DFT results

compound, symmetry, system, experiment, functional, formation energy per atom [eV/atom]
NaBr, P63/mmc, started as P-62m, "NaBr (rock salt, Fm-3m): formation enthalpy = -87 kcal/mol", r²SCAN, -1.8